{"formula": "PdSiSe3", "sg": "C2/m", "xc": "r2SCAN+rVV10", "mass density [g cm⁻³]": 5.17, "cohesive energy (E_coh) [eV atom⁻¹]": 3.93}
{"formula": "MoGa2B", "sg": "Cmcm", "xc": "r²SCAN", "atomic volume [A^3/atom]": 15}
{"formula": "Ba2MnAlN3", "sg": "P-1", "xc": "r²SCAN", "mass density [g cm⁻³]": 5.57, "ΔE vs. competing phases [meV atom⁻¹]": 104, "cohesive energy (E_coh) [eV atom⁻¹]": 4.52}
{"formula": "CaCu3GeTc3O12", "sg": "R-3", "xc": "r2SCAN+U", "bulk modulus B [GPa]": 230}
{"formula": "Ba4MnFeTa2O12", "sg": "P4_2/mmc", "xc": "r²SCAN", "ΔE vs. competing phases [meV atom⁻¹]": 22}
{"formula": "KYSe2", "sg": "R-3m", "xc": "r2SCAN+rVV10", "bulk modulus B [GPa]": 42}
{"formula": "Mg3B2N4", "sg": "P2_1/c", "xc": "r²SCAN", "atomic volume [A^3/atom]": 10}
{"formula": "CaGeP2", "sg": "I-42d", "xc": "HSE", "calculated energy band gap [eV]": 1.4}